Simulation summary

At the rev-vdW-DF2 level, Ti2PtPdSi4 (Pm) shows a D(E) averaged from about 0.2 eV below to about 0.2 eV above E$_F$ of 0.421 states/eV per atom.
At the DFT-LDA level, PtSiCSn (P3m1) (at a pressure of 3 GPa) shows a D(E) averaged from about 0.2 eV below to about 0.2 eV above E$_F$ of 0.373 states/eV per atom.
At the optB88-vdW level, LaB$_6$ (Pm-3m) shows a D(E) averaged from about 0.2 eV below to about 0.2 eV above E$_F$ of 0.122 states/eV per atom.
According to DFT (PBEsol), Ti$_4$ZnGeC$_2$ (P-6m2) has a D(E) averaged from about 0.2 eV below to about 0.2 eV above E$_F$ of 0.476 states/eV per atom.